1. abstraction reaction Si(CH3)4 + H → Si(CH2)(CH3)3 + H2 in the gas phase: transition-state theory with Eckart tunneling on CCSD(T)//ωB97X-D3(BJ) (remark: this method's rates of abstraction were about tenfold off measurements) log10 of the high-pressure-limit rate constant (cm³ molecule⁻¹ s⁻¹) at 100 °C -14.9, log10 of the high-pressure-limit rate constant (cm³ molecule⁻¹ s⁻¹) at 200 °C -13.9, log10 of the high-pressure-limit rate constant (cm³ molecule⁻¹ s⁻¹) at 300 °C -13.2, log10 of the high-pressure-limit rate constant (cm³ molecule⁻¹ s⁻¹) at 400 °C -12.6
2. the gas-phase ligand exchange Al(CH3)2Cl + TiCl4 → Al(CH3)Cl2 + Ti(CH3)Cl3: transition-state theory with Eckart tunneling on ωB97M-V//ωB97X-D3(BJ) (remark: not checked against measurements; part of the path wasn't followed, so the barrier may be higher; overstated, as the saddle lies below the reactants) log10 of the high-pressure-limit rate constant (cm³ molecule⁻¹ s⁻¹) at 100 °C -14.1, log10 of the high-pressure-limit rate constant (cm³ molecule⁻¹ s⁻¹) at 200 °C -14.2, log10 of the high-pressure-limit rate constant (cm³ molecule⁻¹ s⁻¹) at 300 °C -14.3, log10 of the high-pressure-limit rate constant (cm³ molecule⁻¹ s⁻¹) at 400 °C -14.3
3. gas-phase protolysis WHCp2I + HI → WCp2I2 + H2: transition-state theory with Eckart tunneling on r²SCAN-D4//ωB97X-D3(BJ) (remark: the same calculation in ωB97M-V missed its lab check on rates) log10 of the high-pressure-limit rate constant (cm³ molecule⁻¹ s⁻¹) at 100 °C -28.7, log10 of the high-pressure-limit rate constant (cm³ molecule⁻¹ s⁻¹) at 200 °C -25.3, log10 of the high-pressure-limit rate constant (cm³ molecule⁻¹ s⁻¹) at 300 °C -23.1, log10 of the high-pressure-limit rate constant (cm³ molecule⁻¹ s⁻¹) at 400 °C -21.5
4. ligand redistribution MoH(O)2F(g) + SiH4(g) → MoH2(O)2(g) + SiH3F(g): transition-state theory with Eckart tunneling on PBE0-D3(BJ)//ωB97X-D3(BJ) (remark: not checked against measurements) log10 of the high-pressure-limit rate constant (cm³ molecule⁻¹ s⁻¹) at 100 °C -21.9, log10 of the high-pressure-limit rate constant (cm³ molecule⁻¹ s⁻¹) at 200 °C -20.1, log10 of the high-pressure-limit rate constant (cm³ molecule⁻¹ s⁻¹) at 300 °C -18.9, log10 of the high-pressure-limit rate constant (cm³ molecule⁻¹ s⁻¹) at 400 °C -18.0